Simulation summary

the gas-phase ion-pair formation e⁻ + TeMe(OSiMe3) → TeMe⁻ + OSiMe3⁺ (rearranged) + e⁻ / ωB97M-V//ωB97X-D3(BJ) (remark: not checked against measurements) / thermochemical threshold energy at 0 K: 7.05 eV
a-InGaZnO (In:Ga:Zn = 1:2:1), Zn atom (bonded to 5 O; 2.47 Å from the defect) at interstitial H (charge -1; as a hydroxyl; nearest metals Ga at 2.2 Å, Zn at 2.4 Å, Zn at 2.5 Å, Ga at 2.5 Å and Zn at 2.6 Å) / r²SCAN (remark: such values missed their lab check; a learned potential made the glass; metals trap two of the electrons, and in HSE06 such forms are almost never as stable as charge +1; includes a lasting rearrangement of the glass) / quadrupole coupling C_Q of ⁶⁷Zn: 22.2 MHz / field-gradient asymmetry η: 0.58
a-InGaZnO (In:Ga:Zn = 2:3:1), In atom (neighbours O at 2.12, 2.14, 2.15, 2.19, 2.29 and 2.45 Å; nearest metal Ga at 3.16 Å; 2.88 Å from the defect) at interstitial H (charge +1; as a hydroxyl; nearest metals Ga at 2.5 Å, Zn at 2.6 Å, Zn at 2.8 Å, In at 2.9 Å and In at 2.9 Å) / LAK on r²SCAN geometries (remark: such values missed their lab check, which had only other elements; a learned potential made the glass) / quadrupole coupling C_Q of ¹¹⁵In: -176 MHz / field-gradient asymmetry η: 0.78
non-defective In-O bond near the Al2O3-on-In0.5Ga0.5As(001) interface (cation-terminated), 0.5 Å into the amorphous Al2O3 from interface 1, the upper cation-terminated (001) face of In0.5Ga0.5As against Al2O3, total charge 0, reaction: among the atoms of In-O + HF, a step that breaks In-O and F-H and forms O-H / r²SCAN (remark: one path at one site in one model; a more direct path may be much lower; only H's modes are counted; not checked against measurements) / zero-point correction to the forward barrier (with hydrogen): 0.001 eV / zero-point correction to the forward barrier (with deuterium): 0.001 eV / zero-point correction to the reverse barrier (with hydrogen): -0.076 eV / zero-point correction to the reverse barrier (with deuterium): -0.054 eV / zero-point correction to the reaction energy (with hydrogen): 0.077 eV / zero-point correction to the reaction energy (with deuterium): 0.054 eV
Ni-doped Σ3 (112)[1-10] symmetric tilt grain boundary of fcc Al, interstitial, 5.12 solute atoms/nm² / r²SCAN / shortest Ni-Al distance: 2.38 Å / shortest Ni-Ni distance: 2.82 Å / expansion normal to the boundary, relative to the clean one: 0.25 Å
orthorhombic HfO2 (hafnium oxide) [Pca21], hafnium-site yttrium neighboring hydrogen in an interstitial position, charge 0, C1 symmetry, local vibrational mode: the 2nd highest of 2, a bend or wag of H across its bond to O / PBEsol at r²SCAN's lattice / harmonic wavenumber: 930 cm-1
gas-phase reaction MoO2Br2 + Si(OH)3(Si(OH)3) → MoO2(Si(OH)3)Br + SiBr(OH)3, second reactant: a molecular model of an oxygen vacancy, which is an Si-Si bond; surface modeled: silica / ωB97X-D3(BJ) (remark: a species has a lower, rearranged form) / Mo-Si distance (new bond in the first product): 2.54 Å / Mo-Si Mayer bond order (new bond in the first product): 0.88 / Hirshfeld charge on the Mo in the first product: 0.74 e
gas-phase silylation Cu(acac)2 + SiHCl3 → Cu(SiCl3)(acac) + Hacac, with Hacac as the enol form of acetylacetone, Hacac: acetylacetone (enol), acac: acetylacetonate / ωB97M-V//ωB97X-D3(BJ) (remark: not checked against measurements) / activation enthalpy at 298 K (from separated reactants, doublet path): 134.1 kJ/mol
bare (100)-oriented germanium surface with asymmetric dimers in a primitive (2×2) pattern, F atom (bonded to C; F-C 1.34 Å; one of 2 alike) of intact adsorbed hexafluorobutadiene, surface coverage 0.78 nm⁻² / HSE06 ΔSCF on r²SCAN+rVV10 geometries (remark: its lab check passed, but had no case like this) / core-level F 1s binding energy (from the vacuum level of the adsorbate-free surface, calibrated to one measured line): 691.95 eV
BN [F-43m], N on B's site, net spin 1 μB at charge -1 and 0 μB at charge -2, in a metastable form at charge -2 / r²SCAN / mass-weighted displacement ΔQ between the charge states (-1/-2): 0.83 amu^½ Å / largest displacement of an atom between the charge states (-1/-2): 0.11 Å
HI on Si-terminated TaSi2(10-12) with 7.9 preadsorbed Si atoms per nm², in-plane cell area 1.53 nm² / rev-vdW-DF2 / net Bader charge on the adsorbate: -0.11 e / work function change on adsorption: 0.13 eV / highest harmonic wavenumber of the adsorbate: 1654 cm-1
hexagonal NbB2 (niobium diboride) [P6/mmm], oxygen in an interstitial position, lowest-energy site, O coordinated by 2 B, relative to gas-phase O2 / PBEsol on rescaled r²SCAN geometries (remark: not checked against measurements; the real crystal is probably full of vacancies, unlike this ideal one) / solution energy (without zero-point energy): 1.84 eV / solution energy (with zero-point energy from r2SCAN): 1.92 eV
alpha-alumina, oxygen-site carbon, overall spin moment 1 μB when the defect charge is -1, 0 μB when it is -2, metastable arrangement when it is -2 / DD-r²SCAN (remark: such barriers missed their lab check, and real ones can be far lower) / classical capture barrier from the configuration-coordinate curves (electron capture at charge -1): 0.74 eV / Marcus capture barrier (electron capture at charge -1): 0.69 eV
Si2H6* ⟶ SiH3SiH2* + H* on a 5.1 nm⁻² F-precovered, Si-terminated IrSi(011) surface (b < a < c), in-plane cell area 1.57 nm² / rev-vdW-DF2 (remark: this method missed its lab check on clean surfaces' barriers; a bond is so stretched that an adsorbate may be little more than its pieces) / reverse activation barrier from the separately adsorbed products: 1.92 eV
gallium zinc oxide (amorphous, 5 Ga per 1 Zn), O atom (of a hydroxyl; neighbours Ga at 2.06 Å (which has 6 O), Zn at 2.07 Å (4 O), Ga at 2.25 Å (5 O); H at 0.971 Å; 0.97 Å from the defect) at interstitial H (charge +1; as a hydroxyl; nearest metals Ga at 2.3 Å, Zn at 2.3 Å, Ga at 2.6 Å, Ga at 2.7 Å and Ga at 2.8 Å) / HSE06 on r²SCAN geometries (remark: such values missed their lab check; a learned potential made the glass; includes a lasting rearrangement of the glass) / quadrupole coupling C_Q of ¹⁷O: -6.27 MHz / field-gradient asymmetry η: 0.51
rutile germanium dioxide [P42/mnm], germanium-site cobalt, charge 0, spin 1/2, about D2h symmetry, nucleus: Ge with 6 O at 1.87 to 1.92 Å, 3.42 Å from the atom with the most spin, mean of 4 alike / PBEsol on HSE06 geometries (remark: the isotropic part lacks core polarization) / isotropic ⁷³Ge hyperfine coupling a: 0.69 MHz / axial ⁷³Ge hyperfine coupling b (A∥ = a + 2b): -0.04 MHz
surface reaction O3_ads → O2_ads + O_ads on Rh(111) with 9.9 × 10¹⁴ cm⁻² of preadsorbed CO, in-plane cell area 1.01 nm² / RPBE//rev-vdW-DF2 (remark: it may split as it lands) / activation barrier from the adsorbed reactant: 0.01 eV
cubic diamond (carbon), substitutional sodium impurity, charge 0, spin 3/2, about Td symmetry, nucleus: Na with 12 C at 1.90 to 2.57 Å, part of the defect, 1.9 Å from the atom with the most spin / r²SCAN on HSE06 geometries (remark: the isotropic part lacks core polarization) / isotropic ²³Na hyperfine coupling a: -29.5 MHz / axial ²³Na hyperfine coupling b (A∥ = a + 2b): 0.00 MHz
transition state of the gas-phase oxidative addition Ru(Me-amd)2(CO) + CH3OH → RuH(Me-amd)2(CH3O)(CO), singlet path; Me-amd: N,N'-dimethylacetamidinate / ωB97X-D3(BJ) / magnitude of the imaginary frequency: 512 cm-1 / total Hirshfeld charge on the first reactant's atoms: 0.26 e
GaAs (gallium arsenide), antisite arsenic on the gallium sublattice neighboring gallium-site beryllium, charge 0, spin 1/2, about Cs symmetry, nucleus: As with 3 Ga at 2.46 to 2.47 Å and 1 As at 2.58 Å, with the most spin / PBEsol on HSE06 geometries / quadrupole coupling eQVzz/h of ⁷⁵As: 106 MHz / net spin on the atom (in its Voronoi cell): 0.165 electrons
4H-silicon carbide, silicon-site magnesium neighboring silicon-site vanadium, 4H polytype, charge -1, Cs symmetry, local vibrational mode: the 3rd highest of 5, mostly of atoms other than the defect's Mg, in a phonon gap / r²SCAN (remark: its lab check passed, but had no case like this; the structure may be metastable in r2SCAN) / isotope shift of the harmonic wavenumber (²⁶Mg in place of ²⁴Mg at the defect's Mg): -1.8 cm-1
bare Ni(111) surface, ordered monolayer of the thiol C8H18S (R-SH → RS* + ½ H2, R = octyl), molecular coverage 5.5 nm⁻², 2 per periodic cell / rev-vdW-DF2 (remark: this kind of calculation missed its lab check; such changes were mostly too negative) / change in work function on coating: -1.84 eV
monoclinic gallium oxide, gallium-site calcium neighboring gallium-site hafnium, ground-state configuration in each charge state / HSE06 (remark: the supercell may bias an open shell's anisotropy; it may have changed its form; not checked against measurements) / transition level above the valence band top at -2% biaxial strain in the (001) plane (+1/0): 0.530 eV
amorphous Si2N2O terminated with 1.7 NH2, 3.4 OH and 3.4 NH groups per nm², etch step (*N)(*O)2Si(NH2) + HF(g) → (*N)(*O)2SiF + NH3(g) (HF replacing NH2, with a neighbouring group of the surface as the proton's relay), Si center, neighbors before reaction O (1.63 Å), O (1.64 Å), N (1.71 Å) and N (1.72 Å), scission of the 1.71 Å bond, 1.18 nm² cell / rev-vdW-DF2//r²SCAN+rVV10 (remark: r2SCAN+rVV10 missed its lab check on barriers; its edge-sharing tetrahedra may be unusually reactive; one patch of a glass that a learned potential made; one site of one small amorphous model; the surface is metastable, as it has a lower form) / activation barrier (from the adsorbed state): 0.72 eV / transition-state energy (relative to the separated reactants): -0.22 eV / reverse barrier (from an intermediate): 0.95 eV
clean Cu(100) surface, C atom (bonded to 2 H, C and S) of intact adsorbed EtSH, surface coverage 0.99 nm⁻² / RPBE ΔSCF on r²SCAN+rVV10 geometries (remark: not checked against measurements) / core-level C 1s binding-energy shift (relative to C bonded to 2 H, C and S in gaseous EtSH, after adding the adsorbate-free surface's work function): -1.62 eV
cubic RuSi (ruthenium monosilicide) [Pm-3m], Ar bound to the Ru vacancy, 8 Si and 6 Ru around the argon atom / r²SCAN / shortest Ar-Si distance: 2.67 Å / shortest Ar-Ru distance: 2.99 Å / distance of Ar from the nearest ideal Ru site (a vacated one): 0.00 Å
gas-phase reaction Ti(NH2)(OMe)3 → Ti(OMe)3 + NH2 / a collision-limit estimate on ωB97M-V//PBE0-D3(BJ) (remark: not checked against measurements) / log10 of an upper bound on the high-pressure rate constant in s⁻¹ (200 °C): -17.0 / log10 of an upper bound on the high-pressure rate constant in s⁻¹ (300 °C): -10.8 / log10 of an upper bound on the high-pressure rate constant in s⁻¹ (400 °C): -6.5
hydroxylated (0001) face of La2O3 in the hexagonal phase with an areal density of 10.0 OH per nm², band of the bend of OH bonded to three La (mixed with the bend of OH bonded to Hf and two La; the 3rd highest in wavenumber of 3 such; 6 modes per cell) at the reacting site after the step O-H* + HfCl4 → O-HfCl3* + HCl, in-plane cell area of 1.2 nm² / r²SCAN+rVV10 (remark: such values missed their lab check in r2SCAN+rVV10; one of several forms of this termination; the product may have lower forms; less sure, as it couples to atoms that were held) / harmonic wavenumber of the band's lowest mode: 487 cm-1 / harmonic wavenumber of the band's highest mode: 543 cm-1 / harmonic wavenumber (as seen by a field normal to the surface): 533 cm-1 / harmonic wavenumber (as seen by a field parallel to the surface): 499 cm-1
β-silicon nitride, silicon-site gallium, charge state q = 0, spin S = 1/2, defect density 1×10²⁰ cm⁻³ / r²SCAN + T-matrix and Boltzmann transport (remark: this method missed its lab check; leaves out scattering by the defect's spin or reorientation; this method makes the pure crystal's conductivity far too high; sensitive to a small gap between the defect's levels) / mean phonon-defect scattering rate from the force-constant change alone (2 THz): 0.70 ns⁻¹ / mean phonon-defect scattering rate from the force-constant change alone (3 THz): 8.9 ns⁻¹ / mean phonon-defect scattering rate from the force-constant change alone (4 THz): 12 ns⁻¹ / mean phonon-defect scattering rate from the force-constant change alone (6 THz): 85 ns⁻¹ / mean phonon-defect scattering rate from the force-constant change alone (8 THz): 140 ns⁻¹ / mean phonon-defect scattering rate from the force-constant change alone (12 THz): 120 ns⁻¹
monoclinic (P21/c) ZrO2 with V on 12.5% of the cation sites and N on 6.25% of the anion sites, stress-free, one quasi-random Zr28V4O60N4 cell / HSE06 on r²SCAN+rVV10 geometries (remark: not checked against measurements; the polar phase is strongly distorted; a more distorted form of the stress-free polar phase is lower) / energy relative to the polar Pca21 phase: -45.8 meV per formula unit
monoclinic zirconia [P21/c], zirconium-site tantalum neighboring zirconium-site yttrium, charge +1, spin 1/2, about C1 symmetry, nucleus: Y with 7 O at 2.18 to 2.36 Å, part of the defect, 2.36 Å from the atom with the most spin / r²SCAN on HSE06 geometries / net spin on the atom (in its Voronoi cell): -0.006 electrons
clean TiN(100) surface, N atom (in C9H24N3Zr; bonded to 2 C and Zr) of the adsorbed product of the step Zr(NEtMe)4 → Zr(NEtMe)3* + NEtMe*, surface coverage 0.86 nm⁻² / PBEsol ΔSCF on r²SCAN+rVV10 geometries (remark: its lab check passed, but had no case like this; the product may have lower forms; the hole is probably overscreened in this small cell) / core-level N 1s binding energy (from the Fermi level, calibrated to one measured line): 398.87 eV / core-level N 1s binding-energy shift (relative to the substrate's own line): 1.44 eV